Calculated properties

crystal  symmetry  system  theory  remark  result
solution-phase reaction HOCl + Ge(SiH3)4 → HCl + Ge(SiH3)3(OSiH3) (solvent: water)  -  1 mol dm⁻³ in pure water, undissociated forms, no explicit solvent  PBE0-D3(BJ)/SMD//B3LYP-D4  checked against only a few measurements  Gibbs free energy change for the reaction at 25 °C -294.5 kJ mol⁻¹
β-Ga2O3  C2/m  defect pair of Sn at the Ga position and Be at the Ga position, charge +1, spin 1/2, on the Ga site with 4 O at a mean 1.84 Å and the Ga site with 6 O at a mean 2.00 Å, about Cs symmetry, nucleus: O with 1 Be at 1.95 Å and 2 Ga at 2.10 Å, with the most spin  HSE06  -  principal component of A(¹⁷O) with the smallest absolute value 81.5 MHz; ¹⁷O A-tensor eigenvalue of intermediate magnitude 82.3 MHz; ¹⁷O HFC principal value A_ii (greatest in magnitude) -317 MHz; core-polarization contribution to the ¹⁷O isotropic hyperfine coupling constant 115 MHz
the first intermediate in the aqueous cleavage of the Si-Si bond of SiH(OSiH3)(SiH3)-SiH3 (a cluster model of silicon's native oxide) by OH⁻ with N(CH3)4⁺  -  3 further explicit waters, etchant at 1 mol/L, its parts already together, associative path; at this point: adduct  B3LYP-D4/C-PCM  -  distance between the central Si and the leaving Si 2.357 angstrom
LaF3(0001)  -  ligand transfer F* + SiF2Cl2 → Cl* + SiF3Cl, which hands Cl to a top La atom (originally bonded to 9 F), 1.33 nm² cell  r2SCAN+rVV10  other bonds change too  zero-point energy contribution to the activation energy from the adsorbed state -0.01 eV; zero-point vibrational energy correction to the overall reaction energy, separated reactants to separated products 0.02 eV
cubic Y2O3  Ia-3  defect pair of Si at the Y position and Al at the Y position, charge 0, spin 1/2, on the Y site with 6 O at a mean 2.28 Å and the Y site with 6 O at a mean 2.28 Å, about C1 symmetry, nucleus: O with 4 Y at 2.23 to 2.29 Å, 4.26 Å from the atom with the most spin  r2SCAN on HSE06 geometries  this charge is never the stable one  ¹⁷O C_Q -1.07 MHz; local spin population from Voronoi analysis 0.064 electrons
(101)-oriented α-cristobalite SiO2 with a single-silanol surface concentration of 4.9 × 10¹⁴ cm⁻²  -  O atom (in a molecule with no bond to the surface; bonded to C; one of 6 alike) of intact adsorbed dicobalt hexacarbonyl tert-butylacetylene, 0.61 nm⁻² coverage  r2SCAN ΔSCF on r2SCAN+rVV10 geometries  not checked against measurements  core-level O 1s binding-energy shift (relative to O bonded to C in gaseous CCTBA) -0.39 eV; initial-state part of the O 1s shift (relative to O bonded to C in gaseous CCTBA) 0.17 eV; final-state (screening) part of the O 1s shift (relative to O bonded to C in gaseous CCTBA) -0.56 eV
bare Al(111)  -  Co atom (in C11H10Co2O5; bonded to 5 C, and to Al of the surface) of the adsorbed product of the step CCTBA → CO* + C11H10Co2O5* (CCTBA dissociates at its Co-C bond), coverage 0.91 per nm²  RPBE ΔSCF on r2SCAN+rVV10 geometries  not checked against measurements; the product may have lower forms; less sure for a transition metal in a compound  core-level Co 2p3/2 binding-energy shift (relative to Co bonded to 5 C and Co in gaseous CCTBA, after adding the adsorbate-free surface's work function) -2.36 eV
ZnO (P63mc) with Hf on 6.25% of the Zn sites (2.6×10²¹ cm⁻³)  -  periodic array of neutral dopants, at the undoped r2SCAN lattice, site symmetry 3m, no spin-orbit coupling  HSE06 on r2SCAN geometries  this method missed its lab check; another form is close in energy, and other methods may prefer it  calculated bandgap shift upon doping, measured between the host-like band edges -0.545 eV